TASK on r2SCAN geometries gives GaN (P63mc) with Mg on 6.25% of the Ga sites (2.7×10²¹ cm⁻³) (periodic array of neutral dopants, at the undoped r2SCAN lattice, no spin-orbit coupling) (remark: not checked against measurements) a Fermi level penetration into the valence band (rigid bands of the pure host, same hole density) of 0.276 eV and a Fermi-level DOS of the undoped crystal in the rigid-band approximation (RBA) at the same hole density p of 1.5e+22 per eV per cm³.
HSE predicts that manganese at the indium position in bixbyite In2O3 (most stable geometry for each charge state) (remark: the supercell may bias an open shell's anisotropy; not checked against measurements) has a formation energy relative to the unstrained crystal at -1.5% hydrostatic volume strain, defect charge 0 of -97 meV, a formation energy relative to the unstrained crystal at +1.5% hydrostatic volume strain, defect charge 0 of 90 meV, a ΔE_f at -2% biaxial strain in the (001) plane, lowest-energy defect orientation, q = 0 of -151 meV, a ΔE_f at +2% biaxial strain in the (001) plane, lowest-energy defect orientation, q = 0 of 88 meV, a change in defect formation energy at -1% strain under uniaxial stress along [110] for charge state 0, most favorable orientation of -72 meV and a change in defect formation energy at +1% strain under uniaxial stress along [110] for charge state 0, most favorable orientation of -27 meV.